1. NaLiH6Si4O12 (Cc): HSE (remark: doubtful: it includes the strain energy of another functional's geometry) enthalpy of mixing ΔH_mix from the Fdd2 end members NaH3Si2O6 and LiH3Si2O6 -0.103 meV atom⁻¹